Zn(In) (site 2 of 3) in In5Pt (#69) (substitution level 1/20) was studied in GGA-PBEsol, where its density of states within about 0.4 eV of the Fermi level equals 0.276 states/eV per atom.
Within HSE12s, a neutral Ga vacancy (site 2 of 3) in Zr4PtGa3 (Pmm2) (32-atom cell) is found to have a density of states within about 0.4 eV of the Fermi level of 0.596 states/eV per atom.
ordered Sr0.5Ca0.5Ga (#38) was studied in PET-MAD-S 1.6 (machine-learned potential) (remark: doubtful: it relaxed to a cell whose proportions differ from the given one's by over 8%), where its energy of formation equals -0.52 eV per atom.
Within SevenNet-0 (machine-learned potential), the (001) surface of YAgS2 (P-421m) (8.2 Å film) is found to have a surface energy of 0.48 J/m².
Within GGA-PBEsol, Hf(Ga) in Ga2S2Te (#109) (substitution level 1/16) (remark: doubtful) is found to have a net spin moment of the cell of 0.237 μB and a largest spin moment on one atom of 0.047 μB.
Cl substituting for F (next to 6 F and 3 La) in LaF3 (P-3c1) (1 in 54) was studied in HSE, where its theoretical widest gap near the Fermi level equals 8.607 eV and its theoretical gap between filled and empty levels equals 8.607 eV. In experiments on undoped LaF3 (P-3c1), the band gap is 10.0 eV (approximate value).
Within r²SCAN, Sc3Ag2RhGe3 (Amm2) is found to have a density of 6.985 g/cm³, a mean distance to the nearest neighbour of 2.632 Å, a lattice constant a of 3.962 Å, a lattice constant b of 12.01 Å, a lattice constant c of 6.708 Å and a mean distance from Rh to its 12 nearest neighbours of 2.882 Å.
A (110) slab of Fe2MnNi (#99) (film thickness 6.9 Å) was studied in r²SCAN (remark: doubtful: it includes the strain energy of another functional's geometry), where its surface energy equals 1.53 J/m².
Within r²SCAN, a (010) slab of ClH2O2Yb (#11) (film thickness 5.3 Å) (remark: 4f levels left out) is found to have an ionization potential of 7.55 eV.
Within GGA-PBEsol, O substituting for N (site 3 of 3) in TaNbCN (P3m1) (1 in 12) is found to have a density of states within about 0.4 eV of the Fermi level of 0.364 states/eV per atom.
A neutral Fe vacancy (site 2 of 4) in Fe13Ir3 (P4/mmm) (32-atom cell) was studied in GGA-PBEsol, where its density of states within about 0.4 eV of the Fermi level equals 0.911 states/eV per atom, its spin polarisation near the Fermi level equals 2.71 %, its net spin moment of the cell equals 67.57 μB and its largest spin moment on one atom equals 2.679 μB.
Within HSE, a (110) slab of AgMg4Sc3 (#123) (film thickness 12.3 Å) is found to have a work function of 3.81 eV.